DFT results

Calculations on R-3m TlSbTe2(10-14) on P4mm BaTiO3(100) with r2SCAN+rVV10 yield an interfacial work of separation of 0.563 J m⁻², a shortest film–substrate distance of 2.66 Å and an interface dipole of -0.0582 eV.
With r2SCAN+rVV10, we obtain for a cubic ZnS(110)/CdCN₂(112̄0) junction, fit 2 an interfacial work of separation of 0.646 J m⁻², a shortest film–substrate distance of 2.02 Å and an interface dipole of 1.15 eV.
Calculations on I-42m Ag2ZnSnS4(110) on Pmn21 Cu2CdSiS4(010) with r2SCAN+rVV10 yield an interfacial work of separation of 0.467 J m⁻², a shortest film–substrate distance of 2.27 Å and an interface dipole of 0.253 eV.
Calculations on a CoAl(110)/CuAlTe₂(103) junction, fit 4 with r2SCAN+rVV10 (remark: this method failed a lab check: work of separation) yield an interfacial work of separation of 1.78 J m⁻².
With r2SCAN+rVV10, we obtain for a Tl(0001) coating on quartz-structured GeO₂(0001) (remark: this method failed a lab check: a work of adhesion's change between two substrates) an interfacial work of separation of 0.350 J m⁻², a min(W_sep, 2γ_metal) of 0.352 J m⁻² and a θc of 104 deg.
Calculations on a Pt(111)/Sr₂PdO₃(001) junction, fit 2 with r2SCAN+rVV10 (remark: this method failed a lab check: work of separation) yield an interfacial work of separation of 1.05 J m⁻².
With r2SCAN+rVV10, we obtain for a V₂AlC(0001)/Sb₂Te(0001) junction an interfacial work of separation of 2.01 J m⁻², a shortest film–substrate distance of 2.54 Å and a contact potential difference of 0.567 eV.
With r2SCAN+rVV10, we obtain for an AgBr(110)/CuGaS₂(101) junction an interfacial work of separation of 0.682 J m⁻², a shortest film–substrate distance of 2.43 Å and an interface dipole of 0.349 eV.
With r2SCAN+rVV10, we obtain for a FeNi(001)/TiSi(110) junction an interfacial work of separation of 4.24 J m⁻², a shortest film–substrate distance of 2.23 Å and a contact potential difference of 0.438 eV.
Calculations on P-3m1 Li2CeP2(0001) on R-3c Al2O3(0001) with r2SCAN+rVV10 yield an interfacial work of separation of 1.59 J m⁻², a shortest film–substrate distance of 1.86 Å and an interface dipole of -0.913 eV.
With r2SCAN+rVV10, we obtain for a ScRh₃(111)/TiIr₃(111) junction an interfacial work of separation of 5.33 J m⁻², a shortest film–substrate distance of 2.70 Å and a contact potential difference of -0.764 eV.
With r2SCAN+rVV10, we obtain for P63/mmc MoSe2(0001) on Pbca PdSe2(001) an interfacial work of separation of 0.347 J m⁻², a shortest film–substrate distance of 3.36 Å and an interface dipole of 0.0168 eV.